Computed values

Calculations on self-trapped holes (a peroxide at charge +2) in amorphous In-Ga oxide (In:Ga = 1:1) (charge +2, as a peroxide ion, with O bonded to Ga at 2.08 Å, Ga at 2.29 Å, In at 2.41 Å, and O bonded to In at 2.12 Å, In at 2.30 Å) with r²SCAN (remark: a learned potential made the glass) yield an interatomic distance in the O–O bond of 1.497 Å, a highest harmonic vibrational frequency of the defect atoms (host fixed) of 863 1/cm and a Bader charge averaged over those O atoms of -0.71 e.
With r²SCAN, we obtain for interstitial O2 in low-density a-InGaZnO4 (4.75 g/cm³) (charge -2, as a peroxide ion, with O bonded to Zn at 1.98 Å, In at 2.26 Å, and O bonded to Ga at 2.08 Å, In at 2.35 Å) (remark: a learned potential made the glass) an interatomic distance in the O–O bond of 1.492 Å, a highest harmonic vibrational frequency of the defect atoms (host fixed) of 844 1/cm and a Bader charge averaged over those O atoms of -0.70 e.
Calculations on the +2 charge state of the peroxide created when holes self-trap in amorphous 1:3:2 In-Ga-Zn oxide (charge +2, as a peroxide ion, with O bonded to Zn at 1.96 Å, In at 2.19 Å, and O bonded to Ga at 1.96 Å, Zn at 2.28 Å, In at 2.30 Å) with r²SCAN (remark: a learned potential made the glass; the holes would rather be in the valence band) yield an interatomic distance in the O–O bond of 1.485 Å, a highest harmonic vibrational frequency of the defect atoms (host fixed) of 854 1/cm and a Bader charge averaged over those O atoms of -0.70 e.
Calculations on an interstitial O2 molecule in amorphous In-Ga-Zn oxide (In:Ga:Zn = 1:1:4) (charge 0, as a triplet O2 molecule, with O bonded to Zn at 2.48 Å, and O bonded to no metal) with r²SCAN (remark: a learned potential made the glass) yield an interatomic distance in the O–O bond of 1.219 Å, a highest harmonic vibrational frequency of the defect atoms (host fixed) of 1484 1/cm and a Bader charge averaged over those O atoms of -0.08 e.
With r²SCAN, we obtain for a peroxide defect (q = +2) formed by hole self-trapping in amorphous Ga-Zn oxide with Ga:Zn = 5:1 (charge +2, as a peroxide ion, with O bonded to Ga at 1.89 Å, Zn at 2.01 Å, and O bonded to Ga at 1.89 Å, Zn at 2.09 Å) (remark: a learned potential made the glass; the holes would rather be in the valence band) an interatomic distance in the O–O bond of 1.487 Å, a highest harmonic vibrational frequency of the defect atoms (host fixed) of 880 1/cm and a Bader charge averaged over those O atoms of -0.70 e.
With r²SCAN, we obtain for O interstitial in amorphous In-Zn-O (In:Zn = 1:2) (charge 0, as a peroxide ion, with O bonded to Zn at 1.97 Å, Zn at 2.08 Å, and O bonded to In at 2.13 Å, In at 2.23 Å, Zn at 2.42 Å) (remark: a learned potential made the glass) an interatomic distance in the O–O bond of 1.492 Å, a highest harmonic vibrational frequency of the defect atoms (host fixed) of 880 1/cm and a Bader charge averaged over those O atoms of -0.72 e.